Calculated properties

compound  symmetry  method  calculated least direct gap [eV]  calculated band gap with spin-orbit coupling [eV]  calculated least direct gap with spin-orbit coupling [eV]
InGa4I5  Immm  hybrid DFT (HSE06)  1.63  1.52  1.58